compound  system  functional  remark  result
a regular Si-Si bond with added 2 F near the interface of SiO2 on Si(001) (model 2)  1.9 Å into the Si from interface 1  HISS  one site in one model; one charge is only metastable; the same calculation in HSE06 missed its lab check  transition level above valence band of Si (+2/0) -0.96 eV
near-interface Si dangling bond (two Si neighbors and one O neighbor) in the HfO<sub>2</sub>/nitrided SiO<sub>2</sub> gate stack on Si(001)  0.4 Å inside the Si from interface 4, where its bottom (001) surface meets SiO<sub>2</sub>  TASK  one site in one model; one charge is only metastable; the same calculation in HSE06 failed its lab check  transition level above valence band of Si (+1/0) -0.15 eV